Simulation summary

Compound  Case  Theory  Remark  Result
hydroxylated monoclinic ZrO2(-111), with 4.5 bridging OH per nm²  C atom (in CHO2; bonded to H and 2 O) of reacted HCOOH (split into CHO2 (on Zr) and H (on O)), coverage 0.75 per nm²  r2SCAN on r2SCAN+rVV10 geometries  other products may be lower  initial-state Bader charge of C (no core hole) 1.68 e
Si(100)-(2×1), with one OH and one H on each dimer, and every OH on the same side of the row  C atom (in C5H8O2; bonded to H and 2 C) of reacted acetylacetone (enol) (inserted into a surface Si-Si bond), coverage 0.85 per nm²  r2SCAN on r2SCAN+rVV10 geometries  other products may be lower  initial-state Bader charge of C (no core hole) 0.15 e; Bader atomic charge q(C) in the core-hole final state, hole charge counted -1.24 e; Bader electrons gained by the adsorbate upon core-hole creation (overestimates the charge transfer) 0.21
pristine Co(0001)  C atom (in C3H7ClSi; bonded to 2 H, C and Si) of reacted Si(nPr)Cl3 (split into C3H7ClSi (on Co) and 2 × Cl (on Co)), surface concentration Γ = 1.19 nm⁻²  r2SCAN on r2SCAN+rVV10 geometries  other products may be lower  initial-state Bader charge of C (no core hole) -0.72 e; Bader atomic charge q(C) in the core-hole final state, hole charge counted -1.35 e; Bader electrons gained by the adsorbate upon core-hole creation (overestimates the charge transfer) 0.85
SiO2(101) (α-cristobalite, OSiMe3: 2.4 nm⁻², OH: 2.4 nm⁻²)  C atom (in C7H6O; bonded to H and 2 C; one of 5 alike) of reacted benzaldehyde (turned into C8H9O (with CH3 from the slab, on Si)), surface concentration Γ = 0.61 nm⁻²  r2SCAN on r2SCAN+rVV10 geometries  one of several forms of this termination; other products may be lower  initial-state Bader charge of C (no core hole) -0.20 e; Bader atomic charge q(C) in the core-hole final state, hole charge counted -1.25 e; Bader electrons gained by the adsorbate upon core-hole creation (overestimates the charge transfer) 0.15; peak-to-peak variation of the initial-state carbon 1s shift among like atoms 0.21 eV